Computed values

| Formula | Space group | Theory | Remark | Result |
|---|---|---|---|---|
| Ba2CaSnTe4 | No. 10 | r2SCAN meta-GGA | doubtful | hole effective mass mh* harmonically averaged over directions 0.637 mₑ |
| Ag2TeI4 | I4/m | DFT (PBEsol) | - | hole effective mass mh* harmonically averaged over directions 1.084 mₑ; Hill shear modulus 7.23 GPa; Hill Young's modulus EH 17.98 GPa; elastic constant C11 22.59 GPa; elastic constant C12 3.11 GPa |
| Ca2SnTe3 | No. 164 | DFT (PBEsol) | - | hole effective mass mh* harmonically averaged over directions 0.309 mₑ; Hill shear modulus 24.81 GPa; Hill Young's modulus EH 62.20 GPa; elastic constant C11 71.87 GPa; elastic constant C12 21.04 GPa |
| Pb2Ga2O5 | No. 46 | DFT (PBEsol) | - | hole effective mass mh* harmonically averaged over directions 0.653 mₑ; Hill shear modulus 41.90 GPa; Hill Young's modulus EH 112.6 GPa; highest Γ-point phonon frequency of the simulation cell 768.0 1/cm; isotropic Poisson ratio (VRH) 0.344; polycrystalline longitudinal sound velocity 4.516 km s⁻¹ |
| NaCd2ScSe3S | Cm | mTASK | - | hole effective mass mh* harmonically averaged over directions 1.130 mₑ |
| La2Sc2InN5 | R3m | r2SCAN meta-GGA | doubtful | hole effective mass mh* harmonically averaged over directions 0.880 mₑ |
| Al2NP | No. 31 | vdW-DF2 | doubtful | hole effective mass mh* harmonically averaged over directions 0.438 mₑ |
| Te2As2Se | No. 166 | MGGAC | doubtful | hole effective mass mh* harmonically averaged over directions 0.262 mₑ |
| Mg3NBi | Pm-3m | DFT-LDA | - | hole effective mass mh* harmonically averaged over directions 0.113 mₑ; Hill shear modulus 63.64 GPa; Hill Young's modulus EH 152.2 GPa; elastic constant C11 152.0 GPa; elastic constant C12 48.95 GPa |
| YAl2GaN4 | No. 25 | r2SCAN meta-GGA | - | hole effective mass mh* harmonically averaged over directions 1.558 mₑ |
| Rb2KIrO6 | No. 225 | r2SCAN meta-GGA | doubtful | hole effective mass mh* harmonically averaged over directions 4.165 mₑ |
| SrThCl6 | No. 148 | MS0 | doubtful | hole effective mass mh* harmonically averaged over directions 4.228 mₑ |
| Ba4AsBr2Cl3 | Imm2 | AM05 | - | hole effective mass mh* harmonically averaged over directions 0.784 mₑ; highest Γ-point phonon frequency of the simulation cell 164.1 1/cm |
| YScV2O8 | No. 82 | GAM | - | hole effective mass mh* harmonically averaged over directions 2.105 mₑ |
| Ca4N2HI | No. 166 | LDA (VWN) | - | hole effective mass mh* harmonically averaged over directions 0.553 mₑ |
| ordered Mg0.5Cd0.5HOF | No. 6 | DFT (PBEsol) | doubtful | hole effective mass mh* harmonically averaged over directions 1.864 mₑ |
| Ba2La2O2Se2S | No. 12 | HSE06 hybrid DFT | doubtful | hole effective mass mh* harmonically averaged over directions 1.194 mₑ |
| CsK2F3 | P-3m1 | WC | doubtful | hole effective mass mh* harmonically averaged over directions 4.787 mₑ |
| CaC2N2SeS | No. 2 | optB88-vdW | - | hole effective mass mh* harmonically averaged over directions 3.401 mₑ |
| SrMg2H6 | No. 162 | LDA (VWN) | doubtful | hole effective mass mh* harmonically averaged over directions 0.843 mₑ |
| CaLaZnNbO6 | No. 1 | DFT (PBEsol) | doubtful | hole effective mass mh* harmonically averaged over directions 0.713 mₑ |
| YTlSe2 | P63/mmc | r2SCAN meta-GGA | - | hole effective mass mh* harmonically averaged over directions 0.294 mₑ |
| Mg5AsP7 | No. 8 | DFT-LDA | doubtful: the gap is so narrow that the bands may be inverted | hole effective mass mh* harmonically averaged over directions 0.453 mₑ |
| LuScGe2O7 | C2 | optB88-vdW | - | hole effective mass mh* harmonically averaged over directions 2.568 mₑ |
| LaLu3O4F4 | No. 44 | r2SCAN meta-GGA | doubtful | hole effective mass mh* harmonically averaged over directions 3.345 mₑ |
| BaSrHf3O8 | No. 8 | r2SCAN meta-GGA | doubtful | hole effective mass mh* harmonically averaged over directions 3.149 mₑ |
| CuAgZnTiS4 | No. 82 | r2SCAN meta-GGA | - | hole effective mass mh* harmonically averaged over directions 1.924 mₑ |
| ordered Mg0.5Zn0.5Se | No. 122 | BEEF-vdW | - | hole effective mass mh* harmonically averaged over directions 0.385 mₑ; Hill shear modulus 20.74 GPa; Hill Young's modulus EH 54.49 GPa; elastic constant C11 65.99 GPa; elastic constant C12 40.04 GPa; elastic constant C13 40.59 GPa |
| SrAgAsO4 | Cmcm | r2SCAN meta-GGA | - | hole effective mass mh* harmonically averaged over directions 1.482 mₑ |
| Cd2CuInS4 | No. 121 | HLE16 | - | hole effective mass mh* harmonically averaged over directions 0.878 mₑ |
| AgAlGeSeS3 | No. 1 | r2SCAN meta-GGA | doubtful | hole effective mass mh* harmonically averaged over directions 1.347 mₑ |
| Na2LiO3 | No. 8 | DFT-LDA | doubtful | hole effective mass mh* harmonically averaged over directions 8.126 mₑ |